Calculated properties

α-alumina (R-3c), Mo_i center, charge 0, atom: Al with 6 O at 1.83 to 2.17 Å and 1 Mo at 2.22 Å, 2.2 Å from the defect / HSE06 ΔSCF on r²SCAN geometries (remark: such values missed their lab check, which had only other elements) / binding-energy shift of the Al 2p photoemission peak from its position in the defect-free material: -0.94 eV